Computed values

Task: estimate the PBEsol result for Sn$_3$Pb$_5$Se$_8$ in R$\bar{3}$m (constrained to the Cd$_5$Sn$_3$Se$_8$ lattice) (remark: without LO-TO splitting).
Answer: maximum zone-center phonon frequency (no LO-TO splitting) 183 1/cm

Q: What does Tersoff (force field) give for Si$_3$C in C2/m ((001) plane strained biaxially by +1.5%)?
A: The mean atomic volume is 14.7 Å³ per atom.

Q: What does PBEsol give for CoSi2Al6 in P-62m?
A: The density of states within about 0.2 eV of the Fermi energy is 0.224 states/eV per atom, the Hill-averaged shear modulus G$_H$ is 71.95 GPa, the aggregate Young's modulus Y (VRH) is 175.9 GPa, the second-order elastic constant C$_{11}$ is 220.3 GPa, the second-order elastic constant C$_{12}$ is 69.47 GPa and the second-order elastic constant C$_{13}$ is 47.47 GPa.

Q: What does r2SCAN give for PtK$_2$S$_2$ in Cmc2$_1$ (at 1 GPa)?
A: The static dielectric constant is 7.9.

Q: What does r2SCAN+rVV10 give for Ba6MgZnS8 in R32?
A: The harmonic mean of the directional hole effective masses is 0.733 m0.

Task: estimate the HSEsol result for Ag4C2S5O in P1.
Answer: conduction-band effective mass 0.71 m0

Q: What does r2SCAN give for W3Zn2CdMg6 in Fmmm?
A: The formation energy is 0.58 eV per atom.

Task: estimate the WC result for In$_2$O$_3$ in C2/m (remark: doubtful: it includes the strain energy of another functional's geometry).
Answer: formation energy -1.66 eV per atom
In experiments on In2O3 (Ia-3), the formation enthalpy is -930.9 kJ/mol (298 K).

Q: What does r2SCAN give for TlPbRbBr$_6$ in P312 (+1.5% (11$\bar{2}$0) biaxial strain, out-of-plane dimension fixed) (remark: without LO-TO splitting)?
A: The maximum zone-center phonon frequency (no LO-TO splitting) is 142 1/cm.

Q: What does PBEsol give for In$_2$AlY$_3$O$_9$ in Cc?
A: The transverse sound velocity v$_t$ of the polycrystalline aggregate is 3.516 km s⁻¹ and the Debye temperature from elastic constants is 497.4 K.

Q: What does LDA give for ordered CdSe$_{0.75}$Te$_{0.25}$ in R$\bar{3}$m (remark: doubtful: it includes the strain energy of another functional's geometry)?
A: The formation energy is -0.42 eV per atom.

Q: What does optB88-vdW give for CuTi in Pmmm (constrained to the TiIr lattice)?
A: The density of states within about 0.4 eV of the Fermi energy is 1.215 states/eV per atom, the spin polarization near the Fermi level is 10.68 % and the maximum spin magnetic moment on a single atom is 0.679 μ_B.

Task: estimate the r2SCAN result for ordered MgS$_{0.8}$Te$_{0.2}$ in I$\bar{4}$m2 ((001) plane strained biaxially by +2%).
Answer: mean atomic volume 24.8 Å³ per atom

Task: estimate the r2SCAN result for ordered Sr$_3$Si$_{0.5}$Ge$_{0.5}$O in Imm2 (at 0.5 GPa).
Answer: longest Ge bond length in the first coordination shell 3.969 angstrom and volumetric change -0.965 %

Q: What does HSE06 give for NbRh in Pm-3m (on the lattice of MnRh) (remark: without LO-TO splitting)?
A: The maximum zone-center phonon frequency (no LO-TO splitting) is 74 1/cm.

Task: estimate the HSE06 result for ordered Rb$_{0.5}$K$_{1.5}$NaAs in P3m1.
Answer: mean atomic volume 33.6 Å³ per atom